DFT results

trigonal Sn2GeSeTe2 in P-3m1, No. 164, (0001) plane strained biaxially by -0.8% by GGA-PBEsol (remark: doubtful) → energy relative to the unstrained structure 0.842 meV atom⁻¹